DFT results

Ta2Co [No. 140]; DFT (r2SCAN); density: 15.23 g/cc; E_hull (compound itself excluded from the hull): -39 meV per atom; cohesive energy: 7.06 eV/atom; total density of states (TDOS) at EF: 0.80 per eV per atom
fcc Cu (100)/tetragonal MnPd (001); r2SCAN+rVV10; work of separation W_sep: 3.04 J m⁻²; closest atomic contact across the interface: 2.41 angstrom; work function of the film minus that of the substrate: -0.0333 eV
monoclinic MgWO4 (010)/ε-ZnO2H2 (001) heterointerface; r2SCAN+rVV10 with HSE06 band edges; valence band offset of the film with respect to the substrate: -0.409 eV; conduction band offset of the film with respect to the substrate: -0.518 eV
bct In (101)/cubic AgCl (100); r2SCAN+rVV10 (remark: this method failed a lab check: work of separation); work of separation W_sep: 0.716 J m⁻²
cubic CsF (100)/tetragonal BaZrN2 (001) heterointerface; r2SCAN+rVV10 with HSE06 band edges; valence band offset of the film with respect to the substrate: -4.70 eV; conduction band offset of the film with respect to the substrate: 0.663 eV
F-43m GaAs(111)A on P63/mmc SrIn2P2(0001), fit 2; r2SCAN+rVV10 with HSE06 band edges; valence band offset of the film with respect to the substrate: -0.528 eV; conduction band offset of the film with respect to the substrate: -0.224 eV
cubic Ir (111)/cubic V3Ge (110), fit 2; r2SCAN+rVV10; work of separation W_sep: 6.04 J m⁻²; closest atomic contact across the interface: 2.35 angstrom; work function of the film minus that of the substrate: 1.80 eV
cubic ZnS (110)/chalcopyrite AgAlTe2 (101) heterointerface; r2SCAN+rVV10 with HSE06 band edges; valence band offset of the film with respect to the substrate: -1.14 eV; conduction band offset of the film with respect to the substrate: 0.300 eV